Mg2Ni3Sc3 (P63/mcm), V_Mg^{0}, 32-atom supercell, elemental reference states; vdW-DF3-opt1 (remark: doubtful: it includes the strain energy of another functional's geometry); E_form: 1.56 eV
Ir2AuZn3 (Cmmm), neutral Zn-on-Ir antisite, 24-atom cell, from the pure elements; r2SCAN+SOC (remark: doubtful: it includes the strain energy of another functional's geometry); E_form: 0.46 eV
Pb6S2Se3Te (P-3m1), V_S^{0}, 36-atom supercell, elemental reference states; optB88-vdW; E_form: 2.39 eV
AgAl2Te4 (P-42m), neutral N interstitial, 28-atom cell, from the pure elements; PET-OMAD-S (machine-learned potential); E_form: 0.73 eV
La3N3O4Si2 (I-4m2), V_La^{0} (12-fold site), 60-atom supercell, elemental reference states; SevenNet-l3i5 (machine-learned potential); E_form: 5.71 eV
Zr4CoGa (P4/mcc), neutral Co vacancy, 24-atom cell, from the pure elements; LDA (remark: doubtful: it includes the strain energy of another functional's geometry); E_form: 2.23 eV
PPt8Y2 (Cm), N_i^{0}, 33-atom supercell, elemental reference states; r2SCAN+SOC (remark: doubtful: it includes the strain energy of another functional's geometry); E_form: 1.41 eV
MgRh8Y3 (Cm), Rh_Y^{0} (next to 3 Mg, 12 Rh and 1 Y), 36-atom supercell, elemental reference states; HSE06 (remark: doubtful: it includes the strain energy of another functional's geometry); E_form: 3.16 eV
KB3H8 (Cmcm), neutral K vacancy, 72-atom cell, from the pure elements; PET-OMAD-S (machine-learned potential); E_form: 2.91 eV
K2LiSb (Cmcm), V_Sb^{0}, 32-atom supercell, elemental reference states; PBEsol; E_form: 2.87 eV
C2GaSnZr4 (P-6m2), Sn_Ga^{0}, 32-atom supercell, elemental reference states; HSE06 (remark: doubtful: it includes the strain energy of another functional's geometry); E_form: -0.33 eV
L12 AgCu3 (Pm-3m), neutral Ag-on-Cu antisite, 32-atom cell, Ag-rich; WC (remark: doubtful: it includes the strain energy of another functional's geometry); E_form: 0.28 eV
PtRh4 (I4/m), Pt_Rh^{0}, supercell size: 30 atoms, chemical potential limit: Pt-rich; MACE-MPA-0 (machine-learned potential); E_form: -0.04 eV
AlC3Zr4 (P63/mmc), C_Al^{0}, 48-atom supercell, elemental reference states; PBEsol; E_form: 2.70 eV
C6Si5W (Pmm2), V_C^{0} (site 2 of 4), 48-atom supercell, elemental reference states; HSE06 (remark: doubtful: it includes the strain energy of another functional's geometry); E_form: 4.15 eV
Ti3Cu2O (P4132), neutral O interstitial, 24-atom cell, from the pure elements; LDA (remark: doubtful: it includes the strain energy of another functional's geometry); E_form: -3.89 eV
CoPtSi (F-43m), Si_Pt^{0}, 24-atom supercell, elemental reference states; PBEsol; E_form: 1.18 eV
HgZn5S4Te2 (R3), neutral Zn vacancy (site 1 of 3), 24-atom cell, from the pure elements; MACE-MPA-0 (machine-learned potential); E_form: 2.56 eV
Cs4CuRbSb2 (R-3m), V_Sb^{0}, 32-atom supercell, elemental reference states; HSE06 (remark: doubtful: it includes the strain energy of another functional's geometry); E_form: 3.37 eV
Al8EuFe4 (I4/mmm), O_i^{0}, 26-atom supercell, elemental reference states; HSE06 (remark: doubtful: it includes the strain energy of another functional's geometry); E_form: -1.68 eV
SnZr2 (I4/mcm), V_Sn^{0}, supercell size: 24 atoms, chemical potential limit: Zr-rich; r²SCAN; E_form: 1.42 eV
Ca6OSn2 (Fm-3m), V_O^{0}, 36-atom supercell, elemental reference states; vdW-DF (remark: doubtful: it includes the strain energy of another functional's geometry); E_form: 7.18 eV
K3Nb2O9Ti (P-3m1), Nb_K^{0} (site 2 of 2), 30-atom supercell, elemental reference states; r²SCAN; E_form: -1.96 eV
Pt3Ru4 (I4/mmm), V_Ru^{0} (site 2 of 2), supercell size: 35 atoms, chemical potential limit: Ru-rich; r²SCAN; E_form: 2.23 eV
Ag6Al5 (Cm), V_Ag^{0} (site 1 of 6), supercell size: 33 atoms, chemical potential limit: Al-rich; HSE06 (remark: doubtful: it includes the strain energy of another functional's geometry); E_form: 0.50 eV
Ba3Mg4Au4 (Immm), neutral Ba vacancy (14-fold site), 33-atom cell, from the pure elements; r²SCAN; E_form: 2.75 eV
CaGaIr2Y (C2), V_Ga^{0}, 35-atom supercell, elemental reference states; optPBE-vdW (remark: doubtful: it includes the strain energy of another functional's geometry); E_form: 2.58 eV
GeSn (Cm), V_Ge^{0} (next to 1 Ge and 3 Sn), supercell size: 36 atoms, chemical potential limit: Sn-rich; r2SCAN+SOC (remark: doubtful: it includes the strain energy of another functional's geometry); E_form: 2.00 eV
Au3La2Zn6 (P31m), V_Au^{0}, 33-atom supercell, elemental reference states; PET-OMAD-S (machine-learned potential) (remark: doubtful: it relaxed to a cell whose proportions differ from the given one's by over 8%); E_form: 1.20 eV
Br4InK2Na (P2/m), O_i^{0}, 32-atom supercell, elemental reference states; LDA (remark: doubtful: it includes the strain energy of another functional's geometry); E_form: -0.90 eV
YSc2Al3N6 (P-3m1), neutral Sc-on-Y antisite, 48-atom cell, from the pure elements; optB88-vdW (remark: doubtful: it includes the strain energy of another functional's geometry); E_form: -1.33 eV
CaCuPtO4 (Imma), neutral Cu vacancy, 28-atom cell, from the pure elements; PBEsol; E_form: 1.14 eV